First-principles data

- gas-phase reaction CH3C(O)OH + Si(OH)3(Si(OH)3) → SiH(OH)3 + Si(OH)3(OC(O)(CH3)), second reactant: a molecular model of an oxygen vacancy, which is an Si-Si bond; surface modeled: silica: PW6B95-D3(BJ)//ωB97X-D3(BJ) (remark: not checked against measurements) ΔH_rxn at 298 K -130.3 kJ mol⁻¹
- the reaction MoO2Br2* + SiCl3* → MoO2Br* + SiBrCl3* on Si-terminated hexagonal MoSi2(10-11): RPBE//rev-vdW-DF2 (remark: the surface itself rearranges; a lower path, on which other bonds change too, may exist; further bonds break past the saddle) E_a relative to separately adsorbed reactants 1.29 eV